Calculated properties

We ran r2SCAN meta-GGA on Ta migration by the interstitial mechanism in HfB2 in P6/mmm (remark: not checked against measurements; may not be converged with the cell's size; a lower path may be missing) and found that its formation energy of the highest transition state for Ta migration, referenced to bulk Ta is 16.44 eV.
We ran DD-PBE0 on HSE06 geometries on the (Feᵢ + Au(Si)) complex in silicon-I (charge +1, spin 1, about Cs symmetry, nucleus: Si with 3 Si at 2.34 to 2.35 Å, 1 Au at 2.48 Å and 1 Fe at 2.85 Å, 2.85 Å from the atom with the most spin) (remark: may be spin-contaminated; the isotropic part lacks core polarization) and found that its A_iso(²⁹Si) is 18.9 MHz and its anisotropic HF interaction constant b for ²⁹Si (defined by A∥ = a + 2b) is 11.0 MHz.
When the HCOOH adsorbate on Ru(101̄5) precovered with acetylacetonate (acac) at an areal density of 1.8 nm⁻² (1.69 nm² cell, acac: acetylacetonate) is calculated with RPBE//rev-vdW-DF2 (remark: the same calculation in rev-vdW-DF2 missed its lab check on clean surfaces), the adsorption energy, with more negative values meaning stronger binding is -0.31 eV.
We ran r2SCAN+rVV10 + SOC on N_Se + N_Se (top–bottom nearest neighbors) in MoSe₂ (2H, free-standing monolayer) (remark: such values missed their lab check) and found that its (0/-) charge transition level above the VBM is 1.29 eV, its (0/-) charge transition level below the CBM is 0.17 eV, its (0/-1) charge transition level relative to the vacuum level is -4.19 eV, its (-/2-) charge transition level above the VBM is 1.46 eV, its (-/2-) charge transition level below the CBM is 0.00 eV and its (-1/-2) charge transition level relative to the vacuum level is -4.02 eV.